Simulation summary

[HSEsol] CaPdIn [P31m]: density of states within about 0.4 eV of the Fermi energy = 0.405 states/eV per atom
[LDA] Sr2PdAg, thin film exposing the (110) face, thickness t ≈ 13 Å (remark: doubtful): density of states within about 0.2 eV of the Fermi energy = 0.514 states/eV per atom
[SevenNet-0 (machine-learned potential)] In2BiSe2S2 [Imma]: volume per atom = 28.4 Å3/atom
[r2SCAN+SOC] CaPd4P2 [P42/mnm], La substituting for Ca, 25% La: density of states within about 0.4 eV of the Fermi energy = 0.511 states/eV per atom
[HISS] ZrSHBr, neutral Zr vacancy in a sheet, 48-atom cell (remark: doubtful): ionization energy = 5.61 eV
[rVV10] MnTe2 [Cmcm], point defect Cr_Mn, 1 in every 8 substituted: cell length a = 3.878 Å, b = 6.546 Å, unit cell dimension c = 12.55 Å, mean distance between the dopant and its 6 nearest neighbours = 2.734 Å, relative change in volume per atom = -0.280 %
[r²SCAN] Co3Ni2 [R-3m], (11-20) surface, slab thickness = 6.1 Å: net magnetization = 1.43 Bohr magnetons per atom
[TM] RhAs [Pnma] (remark: doubtful: it includes the strain energy of another functional's geometry): formation energy from the elements = -0.53 eV/atom
[r2SCAN+rVV10] W2MoVTe8 [Pmm2]: density of states within about 0.4 eV of the Fermi energy = 0.323 states/eV per atom, near-E_F spin polarization = -16.58 %, maximum local spin moment = 1.238 μ_B
[PBEsol] ScAsO3 [R3m], point defect Ge_As, 1 in every 7 substituted: M_tot per cell = 1 μ_B
[MACE-MPA-0 (machine-learned potential)] Fe4Pt4Ni5 [P-1], point defect V_Fe[0], 26 atoms per supercell, pure elements as reference: formation energy = 1.57 eV
[HSE06] Sc3RuAl2 [P4/mmm], Ni substituting for Ru, 1 in 4: density of states within about 0.4 eV of the Fermi energy = 0.319 states/eV per atom
[PBEsol] Ag4Cd2Sn2Te7Se [Cm], middle pair: pairwise interaction energy ΔE_int (positive = repulsive) = 0.002 eV
[r²SCAN] Sr2CoZnO2Se2 [Cm], point defect S_O (next to 1 Zn), 1 in every 8 substituted: ΔE_sub = 2.32 eV
[HSEsol+SOC] CsRbBr2F2 [I4mm], (100) surface, slab thickness = 4.2 Å: conduction band minimum below the vacuum level = 2.01 eV
[MACE-MPA-0 (machine-learned potential)] AlNbO4 [C2/c]: formation energy from the elements = -2.84 eV/atom
[r²SCAN] Sr2Pt4NiGe3 [P-4m2], point defect Sr_i[0], 30-atom host supercell: density of states within about 0.4 eV of the Fermi energy = 0.469 states/eV per atom
[optB88-vdW] tetragonal SiS2, vanadium substituting for silicon, 1 in every 8 substituted: computed energy of the lowest unoccupied state relative to the highest occupied state = 0.502 eV
[HSE06] MnNi4Ge [C2/m], (100) surface, 7.5 Å film (remark: doubtful: it includes the strain energy of another functional's geometry): surface energy = 1.64 J m⁻²
[N12] InSb3Se6 [P21/m], (010) surface, slab thickness = 8.2 Å: ionization energy = 4.87 eV
[OFR2] C15 TbAl2: density of states within about 0.4 eV of the Fermi energy = 1.700 states/eV per atom, near-E_F spin polarization = -70.19 %, maximum local spin moment = 5.767 μ_B
[HSE06] Hf2Ni2Si3 [P21/m], neutral Si vacancy (6-fold site), 28-atom cell, from the pure elements (remark: doubtful: it includes the strain energy of another functional's geometry): formation energy = 3.43 eV
[r²SCAN] SrIrCuZn [R3m], (11-20) surface, slab thickness = 10.7 Å: density of states within about 0.2 eV of the Fermi energy = 0.420 states/eV per atom
[r2SCAN+rVV10] ZrTiS2Se2 [P2/m], free-standing 2D crystal, 2-layer: ionization energy = 5.82 eV
[r2SCAN-L] Ta2Al [I4/mcm], (101) surface, 13.9 Å film: electron work function = 4.11 eV
[LDA] Rh2Cd5 [Pbam], point defect V_Cd[0] (site 3 of 3), 28-atom host supercell: density of states within about 0.4 eV of the Fermi energy = 0.379 states/eV per atom
[N12] Cs3K2AuAs2 [R-3m]: electron effective mass = 0.19 m₀
[SevenNet-0+D3(BJ) (machine-learned potential)] InAl2Se3 [C2/m]: formation energy from the elements = -0.59 eV/atom
[r²SCAN] FeNiSb6 [C2/m], point defect V_Sb[0] (site 3 of 4), 32-atom host supercell: average outward relaxation of the first-neighbor shell around the defect = 0.090 Å, largest host-atom relaxation distance = 0.419 Å
[r2SCAN+rVV10] V7Al [Cmmm], point defect Vac_V[0] (next to 2 Al and 6 V), aluminum-rich, 32 atoms/cell: formation energy = 2.84 eV
[r²SCAN] Ca3Mg3In8 [C2/m], point defect V_Ca[0] (17-fold site), 28 atoms per supercell, pure elements as reference: formation energy = 1.97 eV
[PET-MAD-S 1.6 (machine-learned potential)] Cs3RbF8 [Immm]: volume per atom = 21.4 Å3/atom